Calculated properties

[r²SCAN] hexagonal Y3CuSnS7 (P6_3, #173): most intense Raman peak = 348 cm^-1, Raman peak area percent (strongest line) = 51, differential Raman cross section per unit volume of the strongest line = 3300 ×10⁻⁹ per cm per sr, Raman efficiency summed over all modes = 6500 ×10⁻⁹ per cm per sr, average electronic dielectric constant = 7.07
[r2SCAN+U] orthorhombic iron(II) orthosilicate (Pnma, #62): mean Fe on-site force constant = 156 N/m, mean Si on-site force constant = 708 N/m, mean O on-site force constant = 270 N/m
[r2SCAN and HSE06] orthorhombic BaCuF4 (Cmc2_1, #36): largest thickness-shear coupling k² = 8.8 %, maximum effective transverse piezoelectric coefficient e31,f = 0.67 C/m2, maximum energy harvesting figure of merit = 4.8 GPa
[r²SCAN] orthorhombic lead uranate (Pbcm, #57): √⟨u_a²⟩ of O at 298 K = 0.109 Å, rms displacement u_rms of O along [010] at T = 298 K = 0.111 Å, root mean square atomic displacement (O, ∥ c, 298 K) = 0.118 Å
[r2SCAN+SOC] orthorhombic ordered Cd0.5Zn0.5O (Pmn2_1, #31), electrons (remark: The undoped crystal's own electrons and holes change the coefficient by 10 μV/K or more up to 10¹⁸ per cm³ at 600 K and up to 10¹⁹ at 900 K, and the second set's often at heavier doping and lower temperature too. Those values hang on the gap, and on giving electrons and holes the same relaxation time. r2SCAN usually makes a gap too narrow. HSE06 gives these bands a gap of 1.47 eV): Seebeck coefficient at 600 K and a carrier concentration of 1e+18 cm⁻³ = -249 μV/K, Seebeck coefficient at 600 K and a carrier concentration of 1e+19 cm⁻³ = -138 μV/K, Seebeck coefficient at 600 K and a carrier concentration of 1e+20 cm⁻³ = -52 μV/K
[r²SCAN] tetragonal Pu2Pd2In (P4/mbm, #127) (remark: without LO-TO splitting): highest phonon wavenumber at q = 0 (without LO–TO splitting) = 157 cm^-1
[r²SCAN] tetragonal NaPdPS4 (I4/mcm, #140), calculated at 300 K: phonon frequency below which 50% of the heat is carried for a grain size of 100 nm = 84 cm^-1, phonon frequency below which 90% of the heat is carried for a grain size of 100 nm = 262 cm^-1
[r²SCAN] Mg2VN3 (Cmc21), at 300 K: median mean free path of heat carriers = 88 nm, v_median of heat-carrying phonons = 4.5 km s⁻¹, median τph (heat carriers) = 16 ps
[r²SCAN] orthorhombic YBO2Se (Cmc2_1, #36): maximum longitudinal piezoelectric stress coefficient = 0.15 C/m2, largest longitudinal piezoelectric charge coefficient = 0.8 pC/N, max. piezo charge constant d (shear mode) = 1.0 pC/N, magnitude of the hydrostatic piezoelectric coefficient dh = 0.7 pC/N, effective g33 along the optimum direction = 8.4 mV m/N, largest squared thickness coupling factor = 0.1 %
[HSE06+SOC] orthorhombic Sr4Bi2S (Cmce, #64): undoped electrical conductivity over relaxation time along the c axis at 300 K = 3.4e-06 ×10¹⁸ per Ω m s, undoped electrical conductivity over relaxation time along the c axis at 600 K = 0.0049 ×10¹⁸ per Ω m s, undoped electrical conductivity over relaxation time along the c axis at 900 K = 0.073 ×10¹⁸ per Ω m s
[HSE06+SOC] rhombohedral lead potassium sulfate (R-3m, #166), electrons: Seebeck coefficient at 900 K and a carrier concentration of 1e+18 cm⁻³ = -793 μV/K, Seebeck coefficient at 900 K and a carrier concentration of 1e+19 cm⁻³ = -594 μV/K, Seebeck coefficient at 900 K and a carrier concentration of 1e+20 cm⁻³ = -396 μV/K, Seebeck coefficient at 900 K and a carrier concentration of 1e+21 cm⁻³ = -193 μV/K
[r2SCAN+U] trigonal Ag2FeScO4 (P-3m1, #164), calculated at 600 K: frequency at 50% cumulative lattice thermal conductivity = 94 cm^-1, frequency at 90% cumulative lattice thermal conductivity = 276 cm^-1
[HSE06+SOC] rhombohedral NaNbN2 (R-3m, #166): intrinsic Seebeck coefficient along the a axis at 900 K = 343 μV/K, Seebeck tensor component Scc at 900 K without doping = -792 μV/K
[r2SCAN+SOC] AuInSe2 (I-42m), electrons: peak thermoelectric power factor per relaxation time at 300 K for a thermopower magnitude of 100 μV/K or more = 2.7 ×10¹⁰ W/(m K² s)
[HSE06+SOC] orthorhombic barium zinc fluoride (Cmc2_1, #36), electrons: (PF/τ)_max (300 K) = 3.0 ×10¹⁰ W/(m K² s), (PF/τ)_max (600 K) = 8.3 ×10¹⁰ W/(m K² s), (PF/τ)_max (900 K) = 15 ×10¹⁰ W/(m K² s)
[HSE06+SOC] La2ScSbO7 (Imma), electrons: Seebeck coefficient at 600 K and a carrier concentration of 1e+18 cm⁻³ = -508 μV/K, Seebeck coefficient at 600 K and a carrier concentration of 1e+19 cm⁻³ = -312 μV/K, Seebeck coefficient at 600 K and a carrier concentration of 1e+20 cm⁻³ = -136 μV/K, Seebeck coefficient at 600 K and a carrier concentration of 1e+21 cm⁻³ = -37 μV/K